Computed values

With r²SCAN, we obtain for Cr at the (21-31) twin boundary in hcp Ru (substituting for Ru 1.7 Å from the boundary plane, one solute atom per 0.93 nm²) (remark: this method missed its lab check) an E_seg relative to a substitutional site in bulk Ru (negative if bound) of -0.22 eV.